Calculations on orthorhombic Ba2AgGa3 (space group Fmmm, no. 69) with r2SCAN (remark: metallic, and in good metals electrons carry most of the heat) yield a bulk over shear modulus of 2.00, a longitudinal sound speed of 3.42 km/s, a transverse sound speed of 1.87 km/s, a mean sound speed of 2.09 km/s, a Debye temperature of 202 K and a minimum lattice thermal conductivity of 0.42 W/(m K).
With r2SCAN+rVV10, we obtain for As2P (space group C2/m) a bulk over shear modulus of 1.49, a longitudinal sound speed of 3.36 km/s, a transverse sound speed of 2.00 km/s, a mean sound speed of 2.22 km/s, a Debye temperature of 224 K and a minimum lattice thermal conductivity of 0.47 W/(m K).
Calculations on tetragonal GaVO4 (space group I-4, no. 82) with r2SCAN yield a bulk over shear modulus of 0.95, a longitudinal sound speed of 2.93 km/s, a transverse sound speed of 1.94 km/s, a mean sound speed of 2.12 km/s, a Debye temperature of 235 K and a minimum lattice thermal conductivity of 0.52 W/(m K).
With r2SCAN, we obtain for rhombohedral KH3F4 (space group R-3c, no. 167) a bulk over shear modulus of 2.20, a longitudinal sound speed of 4.05 km/s, a transverse sound speed of 2.16 km/s, a mean sound speed of 2.41 km/s, a Debye temperature of 318 K and a minimum lattice thermal conductivity of 0.91 W/(m K).
With r2SCAN, we obtain for BaAg2RuF8 (space group P2/m) a bulk over shear modulus of 3.17, a longitudinal sound speed of 3.34 km/s, a transverse sound speed of 1.57 km/s, a mean sound speed of 1.77 km/s, a Debye temperature of 210 K and a minimum lattice thermal conductivity of 0.58 W/(m K).
With r2SCAN, we obtain for hexagonal GdPdCd (space group P-62m, no. 189) (remark: metallic, and in good metals electrons carry most of the heat) a bulk over shear modulus of 3.29, a longitudinal sound speed of 3.60 km/s, a transverse sound speed of 1.67 km/s, a mean sound speed of 1.88 km/s, a Debye temperature of 200 K and a minimum lattice thermal conductivity of 0.49 W/(m K).
Calculations on tetragonal Ho2RhIn8 (space group P4/mmm, no. 123) with r2SCAN (remark: metallic, and in good metals electrons carry most of the heat) yield a bulk over shear modulus of 2.14, a longitudinal sound speed of 3.65 km/s, a transverse sound speed of 1.96 km/s, a mean sound speed of 2.19 km/s, a Debye temperature of 229 K and a minimum lattice thermal conductivity of 0.52 W/(m K).
With r2SCAN+rVV10, we obtain for tetragonal LaYAg2Bi4 (space group P4mm, no. 99) (remark: metallic, and in good metals electrons carry most of the heat) a bulk over shear modulus of 2.31, a longitudinal sound speed of 3.21 km/s, a transverse sound speed of 1.68 km/s, a mean sound speed of 1.88 km/s, a Debye temperature of 187 K and a minimum lattice thermal conductivity of 0.41 W/(m K).
With r2SCAN, we obtain for tetragonal W8Ru (space group I4/mmm, no. 139) (remark: metallic, and in good metals electrons carry most of the heat) a bulk over shear modulus of 2.21, a longitudinal sound speed of 5.24 km/s, a transverse sound speed of 2.79 km/s, a mean sound speed of 3.11 km/s, a Debye temperature of 370 K and a minimum lattice thermal conductivity of 0.96 W/(m K).
Calculations on rhombohedral Y2CO (space group R-3m, no. 166) with r2SCAN yield a bulk over shear modulus of 1.40, a longitudinal sound speed of 6.97 km/s, a transverse sound speed of 4.22 km/s, a mean sound speed of 4.66 km/s, a Debye temperature of 559 K and a minimum lattice thermal conductivity of 1.4 W/(m K).
Calculations on trigonal Y2Cu6Zn (space group P-3m1, no. 164) with r2SCAN (remark: metallic, and in good metals electrons carry most of the heat) yield a bulk over shear modulus of 3.89, a longitudinal sound speed of 4.34 km/s, a transverse sound speed of 1.90 km/s, a mean sound speed of 2.15 km/s, a Debye temperature of 255 K and a minimum lattice thermal conductivity of 0.72 W/(m K).
With r2SCAN, we obtain for cubic Nb6AuAl (space group Pm-3, no. 200) (remark: metallic, and in good metals electrons carry most of the heat) a bulk over shear modulus of 2.81, a longitudinal sound speed of 5.33 km/s, a transverse sound speed of 2.62 km/s, a mean sound speed of 2.94 km/s, a Debye temperature of 336 K and a minimum lattice thermal conductivity of 0.87 W/(m K).